The reaction SiH3CH3(g) → SiH2CH3* + H* (dissociative adsorption) at the two atoms of one dimer (bare Si and bare Si) on clean Si(001)-2×1 with +3.0% in-plane biaxial strain (lateral cell area of 2.51 nm²) was studied in transition-state theory on rev-vdW-DF2//r²SCAN+rVV10 (remark: r2SCAN+rVV10 missed its lab check on barriers), where its log10(rate/s⁻¹) per free site from the gas at 1 Torr, 400 °C equals 3.2, its log10(rate/s⁻¹) per free site from the gas at 1 Torr, 600 °C equals 2.9, its log10(rate/s⁻¹) per free site from the gas at 1 Torr, 800 °C equals 2.8, its log10(rate/s⁻¹) per free site from the gas at 1 Torr, 1000 °C equals 2.8, its log10(k/s⁻¹) from the adsorbed state at 400 °C equals 10.1 and its log10(k/s⁻¹) from the adsorbed state at 600 °C equals 10.6.

Within transition-state theory on r²SCAN+rVV10, the etch step (*O)SiF3 + PF5(g) → *OPF4 + SiF4(g) (PF5 breaking the last Si-O back bond; once the site has reacted with 2 HF) on a-SiO2 with 4.1 surface OH sites per nm² (at the silicon atom originally bound to fluorine at 1.56, 1.57 and 1.57 Å and to oxygen at 1.60 Å, with the 1.60 Å bond being cleaved, 1.45 nm² slab model) (remark: this method missed its lab check on barriers; one patch of a glass that a learned potential made; one site of one small amorphous model; the surface is metastable, as it has a lower form) is found to have a log10(r/s⁻¹) for barrier crossing per vacant site from the gas at 1 Torr and 25 °C of -14.3, a log10(r/s⁻¹) for barrier crossing per vacant site from the gas at 1 Torr and 250 °C of -8.4, a log10(r/s⁻¹) for barrier crossing per vacant site from the gas at 1 Torr and 600 °C of -5.1, a log10(k/s⁻¹) for barrier crossing from the adsorbed state at 25 °C of -9.9, a log10(k/s⁻¹) for barrier crossing from the adsorbed state at 250 °C of -1.0 and a log10(k/s⁻¹) for barrier crossing from the adsorbed state at 600 °C of 3.7.